[r²SCAN+rVV10] unsupported (110) nanosheet comprising 8 cationic layers of m-Hf0.5Zr0.5O2 (P21/c), ordered in alternate Hf and Zr planes, lattice relaxed in the film plane, areas from the initial cut, zero adsorbate coverage (remark: not checked against measurements): mean bond length of O bound to 2 cations (at the surface) = 1.99 Å, mean Bader charge of O bound to 2 cations (at the surface) = -1.25 e, mean bond length of O bound to 3 cations (at the surface) = 2.11 Å, mean Bader charge of O bound to 3 cations (at the surface) = -1.31 e
[DFT (r2SCAN)] Ge DB (Ge_2Si back-bonded) near SiO2/relaxed Si0.25Ge0.75(001), d_int = 0.5 Å (in Si0.25Ge0.75, from interface #2) (remark: one site in one model; shallow levels aren't counted): stable charge with the Fermi level at the VBM of Si0.25Ge0.75 = 0.00 e, stable charge with the Fermi level at the CBM of Si0.25Ge0.75 = -1 e
[hybrid DFT (HSE06)] beta-Si3N4, carbon interstitial defect (C_i), charge +3, spin 1/2, about Cs symmetry, nucleus: Si with 4 N at 1.70 to 1.87 Å, 2.35 Å from the atom with the most spin, mean of 2 alike (remark: the isotropic part lacks core polarization): isotropic ²⁹Si hyperfine coupling a = -28.8 MHz, axial ²⁹Si hyperfine coupling b (A∥ = a + 2b) = -0.80 MHz
[rev-vdW-DF2] AlFI2(a) → AlFI(a) + I(a) on RhAl(110)-Al/Rh: Al-I distance in the transition state (breaking bond) = 3.92 Å, magnitude of the transition state's imaginary frequency (rigid slab) = 71 cm-1, net Bader charge on the adsorbate in the transition state = 0.23 e, zero-point correction to the forward barrier = -0.01 eV
[DFT (r2SCAN)] α-quartz SiO2 [P3221, trigonal], hydrogen–phosphorus defect pair (H_i–P_Si), charge 0, atom: O with 1 Si at 1.61 Å and 1 P at 1.67 Å, 1.7 Å from the defect: Bader charge of O (ground state) = -1.57 e, change in the Bader charge of O (from the perfect crystal) = 0.05 e
[optB88-vdW//rev-vdW-DF2] CH2OH_ad → CHOH_ad + H_ad on the (010) facet of ScSi terminated by both Sc and Si (axis lengths c < a < b) (remark: not checked against measurements): reaction energy (each species adsorbed separately) = 0.70 eV
[CCSD(T)//ωB97X-D3(BJ)] gaseous ZrFCl3, name: trichlorofluorozirconium (remark: not checked against measurements): adiabatic ionization energy = 11.47 eV, vertical electron affinity = 0.63 eV, adiabatic electron affinity = 1.36 eV, anion vertical detachment energy = 2.17 eV
[LC-ωPBE-D3(BJ)/SMD//B3LYP-D4 with no outer waters] aqueous conversion of [Ga(C3H3O4)(H2O)5]²⁺ (octahedral, singlet, ligand bound by 1 carboxyl O, protonated at carboxyl O) to [Ga(C3H3O4)(H2O)4]²⁺ (octahedral, singlet, ligand bound by 2 carboxyl O, protonated at carboxyl O), balanced by liquid water; ligand, in any protonation state: malonate (remark: not checked against measurements): standard Gibbs energy change at 25 °C = 1.7 kJ/mol
[scalar-relativistic r²SCAN] beryllium–gallium neutral-atom pair in isolation, lowest potential curve found, separated-atom asymptote set to zero (remark: not checked against measurements): interaction energy (0.8 Å apart) = 58.99 eV, interaction energy (0.9 Å apart) = 38.31 eV, interaction energy (1 Å apart) = 25.73 eV, interaction energy (1.1 Å apart) = 17.54 eV, interaction energy (1.2 Å apart) = 11.91 eV, interaction energy (1.3 Å apart) = 7.935 eV
[r²SCAN+rVV10] bare W(110), O atom (in C5MoO5; bonded to C, and to W of the surface) of the adsorbed product of the step Mo(CO)6 → Mo(CO)5* + CO*, coverage 0.88 per nm² (remark: the product may have lower forms): bond length O-C = 1.31 Å, bond length O-W (to the surface) = 2.06 Å, height above the adsorbate-free surface's top heavy atom = 2.1 Å
[RPBE on PBEsol geometries] Mo [Im-3m, cubic], F interstitial at the 1/2⟨111⟩ 71° mixed dislocation, b = 1/2⟨111⟩, ξ ∥ ⟨111⟩, (110) glide plane, defect repeated periodically every 8.1 Å along the line (remark: the same calculation in r2SCAN missed its lab check in other metals): binding energy to the dislocation (positive if they attract) = 2.89 eV
[DD-PBE0] O interstitial in amorphous Ga-Zn-O (Ga:Zn = 1:5), site that forms a peroxide in charge state 0, with O–Zn bond lengths of 1.93 and 2.08 Å for one O and 1.94 and 1.98 Å for the other, E_F at the CBM, referenced to ½O2 (remark: a learned potential made the glass; not checked against measurements, and a related check on crystals missed; one site in one model): formation energy (charge 0) = 0.83 eV
[HSE06 ΔSCF on r²SCAN geometries] monoclinic HfO2 [P21/c], interstitial H next to interstitial N, charge 0, atom: O with 1 N at 1.49 Å and 3 Hf at 2.18 to 2.21 Å, 1.5 Å from the defect (remark: such values missed their lab check): core-level O 1s binding-energy shift (relative to the same site in the perfect crystal) = 2.25 eV, core-level O 1s binding-energy shift (relative to the mean over O's sites in the perfect crystal) = 1.99 eV
[DFT (r2SCAN)] scandium-doped wurtzite GaN (8.33% of cation sites), (0001) layer biaxially strained by +3%, one Ga44Sc4N48 quasirandom cell, no configurational averaging (remark: not checked against measurements): lattice constant a = 3.309 Å, lattice constant c = 5.105 Å
[B2GP-PLYP-D3(BJ)//ωB97X-D3(BJ)] gaseous MeCH=NH, name: ethanimine: vertical ionization energy = 10.24 eV, adiabatic ionization energy = 9.40 eV
[PBE0-D3(BJ)//ωB97X-D3(BJ)] the gas-phase ion-pair formation e⁻ + Mo(CO)4(CNMe) → Mo(CO)3(CNMe)⁻ + CO⁺ + e⁻, CNMe: methyl isocyanide (remark: not checked against measurements): thermochemical threshold energy at 0 K = 14.41 eV
[ωB97M-V//PBE0-D3(BJ)] gas-phase reaction Sn(NMe2)4 + H2O → Sn(NMe2)3(OH) + HNMe2 (remark: not checked against measurements; the reactants first form a complex; the barrier from the reactants' complex may be much higher): activation enthalpy at 298 K (one step, from separated reactants) = -3.8 kJ/mol, Gibbs energy of activation at 298 K and 1 bar (one step, from separated reactants) = 41 kJ/mol, Gibbs energy of activation at 500 K and 1 bar (one step, from separated reactants) = 70 kJ/mol, Gibbs energy of activation at 700 K and 1 bar (one step, from separated reactants) = 99 kJ/mol
[PBEsol with a finer k-mesh on r²SCAN+rVV10 geometries] a shorted capacitor of wurtzite GaN (0001) between Ta-ended TaC(111) electrodes, 8 cation planes thick, rock-salt TaC strained to fit the film, single domain (remark: the same calculation in HSE06 missed its lab check; an interface reacted; a band edge is near the Fermi level in r2SCAN+rVV10, so carriers may spill into the film; in GaN, electron barriers came out too high and hole barriers too low): electron barrier (interface that the polarization points away from) = 0.35 eV, electron barrier (interface that the polarization points toward) = -0.06 eV, hole barrier (interface that the polarization points away from) = 1.57 eV, hole barrier (interface that the polarization points toward) = 1.99 eV
[r²SCAN+rVV10] pseudomorphic silver on a bare ZrN (100) surface (remark: this method missed its lab check on wetting): energy per atom to add monolayer 1 from the unstrained bulk metal (negative if it wets) = 0.67 eV, energy per atom to add monolayer 2 from the unstrained bulk metal = -0.05 eV, energy per atom to add monolayer 3 from the unstrained bulk metal = -0.06 eV, change in surface energy from the first monolayer, against the bulk metal = 1.02 J/m², binding energy per atom of the first monolayer against free atoms (positive if bound) = 2.50 eV
[hybrid DFT (HSE06)] polar orthorhombic (Pca21) Hf0.5Zr0.5O2 with Zn on 9.38% of the cation sites and compensating vacancies on 4.69% of the O sites, stress-free, one quasi-random Zr15Hf14Zn3O61 cell (remark: not checked against measurements): calculated band gap (counting any defect levels) = 5.08 eV
[DFT (r2SCAN)] amorphous multicomponent oxide with In, Ga and Zn cations in a mole ratio of 1:3:6, O atom (bonded to 1 Ga and 2 Zn; 2.80 Å from the defect) at an O vacancy (charge +2; the missing O was bonded to 1 Ga and 3 Zn; nearest metals Zn at 1.9 Å, Zn at 2.4 Å, Ga at 2.8 Å, Zn at 3.0 Å and Zn at 3.1 Å) (remark: not checked against measurements; a learned potential made the glass; without the cell's charged background, about 0.2 eV higher per unit of positive charge; with the core hole its sign may differ): initial-state O 1s binding-energy shift (relative to its element's mean in the defect-free film) = -0.13 eV, initial-state O 1s binding-energy shift (relative to the same atom without the defect) = 0.06 eV
[r²SCAN-D4/SMD//B3LYP-D4] the aqueous cleavage of the Ga-P bond of Ga(OH)2(H2O)-PH2 (a cluster model of GaP) by HF, 2 further explicit waters, etchant at 1 mol/L, a path on which the metal first binds the new group (remark: this method missed its lab check; the metal has fewer neighbors than in many solids, so may react far more easily than its film; the metal may hold too few waters; ωB97M-V's barriers on metals are below measured ones): Gibbs energy barrier at 25 °C (largest rise from the reactants or any minimum reached first) = 54.0 kJ/mol, log10 of the Eyring rate per bond in s⁻¹ (25 °C, 1 mol/L of etchant) = 3.3
[DD-PBE0] amorphous indium gallium zinc oxide (In:Ga:Zn = 4:2:3 in atomic ratio) with interstitial hydrogen, sample size 24 (sites that can act as electron traps), Fermi level at E_C (remark: a learned potential made the glass): share of sites whose stable charge is +1 = 96 %, share of sites whose stable charge is -1 = 4 %
[DFT (r2SCAN)] theta-Al2O3 [C2/m, monoclinic], vacancy–fluorine defect pair (V_Al–F_O), lowest-energy configuration for each charge state (remark: not checked against measurements): transition level above valence band (0/-1) = 0.48 eV, pressure coefficient of the transition level's height above the valence band (0/-1) = -9 meV/GPa, pressure coefficient of the transition level's depth below the conduction band (0/-1) = 54 meV/GPa
[hybrid DFT (HSE06)] InGaZnO4 [P2/m], interstitial N, with its cations ordered, net spin 2 μB at charge +1 and 1 μB at charge 0, in a metastable form at charge +1 (remark: one charge is never the lowest (negative U); such values missed their lab check): relaxation energy (charge +1, from the geometry of charge 0) = 1.26 eV, Huang Rhys factor (charge +1, from the geometry of charge 0) = 38, effective phonon energy (charge +1, along the +1/0 configuration coordinate) = 29 meV, relaxation energy (charge 0, from the geometry of charge +1) = 1.43 eV, Huang Rhys factor (charge 0, from the geometry of charge +1) = 41, effective phonon energy (charge 0, along the +1/0 configuration coordinate) = 32 meV
[ωB97X-D3(BJ)] gaseous InH(OH2)⁺, doublet, cation of: aquahydridoindium: In-H distance (center to ligand) = 1.756 Å, In-O distance = 2.316 Å, H-In-O angle = 98 degrees
[transition-state theory on r²SCAN+rVV10] a single Co adatom on Al(111) (remark: this method missed its lab check on barriers; functionals disagree on its spin): rate per path of hopping in the easiest direction (25 °C) = 3.8e+10 s⁻¹, rate per path of hopping in the easiest direction (100 °C) = 9.6e+10 s⁻¹
[ωB97M-V/C-PCM//B3LYP-D4] Al(OH)2(H2O)–OAl(OH)2(H2O) + H3O⁺(aq) (Al–O acid hydrolysis, Al2O3 cluster model), hydrolysis reaction, 3 additional explicit waters, etchant concentration 1 mol/L (remark: this method missed its lab check; the change with temperature is unreliable; the metal has fewer neighbors than in many solids, so may react far more easily than its film; the metal may hold too few waters; ωB97M-V's barriers on metals are below measured ones; forms with a further bridge, which can be much lower, were left out): log10 of the Eyring rate per bond in s⁻¹ (80 °C, 1 mol/L of etchant) = 2.1, log10 of the Eyring rate per bond in s⁻¹ (160 °C, 1 mol/L of etchant) = 3.7
[HSE06 + Boltzmann transport with a constant relaxation time] Heusler ScNi2Ga, crystal structure from r2SCAN (remark: the same calculation in r2SCAN missed its lab check on Hall coefficients for a constant mean free path): ordinary weak-field Hall coefficient at 295 K (negative if electron-like) = 0.570 ×10⁻¹⁰ m³/C
[DFT (r2SCAN)] tantalum nitride TaN [P-62m, hexagonal], fluorine interstitial defect (F_i), at 1 bar F2, assuming no compound formation (remark: not checked against measurements; beyond the dilute limit, so only a formal value): log10 of the solubility in F atoms per host atom (100 °C) = 9.9, log10 of the solubility in F atoms per host atom (400 °C) = 3.2, log10 of the solubility in F atoms per host atom (800 °C) = 0.2
[RPBE//rev-vdW-DF2] the reaction acac* + NH3* → Hacac* + NH2* on Ru(10-15), Hacac: acetylacetone (enol), acac: acetylacetonate: activation barrier from the separately adsorbed reactants = 0.86 eV
[CCSD(T)//ωB97X-D3(BJ)] gas-phase dissociative electron attachment e⁻ + tBuNHNH2 → NHtBu + NH2⁻, parent molecule: tert-butylhydrazine (remark: not checked against measurements): thermochemical threshold energy at 0 K = 1.95 eV